Calculated properties

With r2SCAN meta-GGA, we obtain for Ba3(PSe4)(PO4) (P-1) a computed least direct gap of 1.76 eV.
In the lab, La2Hf2O7 (pyrochlore, Fd-3m) shows a density of 7.84 g/cm³. Calculations on La2Hf2O7 (P21) with HSE06 hybrid DFT yield a computed least direct gap of 5.99 eV, a density of 7.90 g/cm³ and an energy above competing phases of 44 meV/atom.
Calculations on SrBe3O4 (No. 190) with HSE06 hybrid DFT yield a computed least direct gap of 5.73 eV.
Calculations on Rb2ZrO3 (No. 62) with HSE06 hybrid DFT yield a computed least direct gap of 5.20 eV.
Calculations on Cs2Li2P2Se6 (C2/m) with HSE06 hybrid DFT yield a computed least direct gap of 2.58 eV and a computed band gap with spin-orbit coupling of 2.47 eV.
With HSE06 hybrid DFT, we obtain for SmAgZnP2 (No. 156) (remark: 4f levels left out) a computed least direct gap of 1.26 eV.
Calculations on BiSc3(BO3)4 (R32) with r2SCAN+rVV10 yield a computed least direct gap of 4.45 eV.
Calculations on Y11Al20RuO48 (F222) with HSE06 hybrid DFT yield a computed least direct gap of 2.93 eV.
Calculations on Bi17In6GaO36 (No. 1) (NM calculation) with r2SCANh yield a computed least direct gap of 3.11 eV and a density of 8.33 g/cm³.
With HSE06 hybrid DFT, we obtain for CaGe4O9 (No. 5) a computed least direct gap of 5.17 eV.
With HSE06 hybrid DFT, we obtain for K4Zn3F10 (No. 139) a computed least direct gap of 8.04 eV.
Calculations on Co(C5H3ON4)(N3)·H2O (No. 14) with HSE06 hybrid DFT yield a computed least direct gap of 3.37 eV.